Computed values

At the r2SCAN+U level, Zr3MnRb2O8 (space group R3m) shows a theoretical least direct gap of 3.21 eV.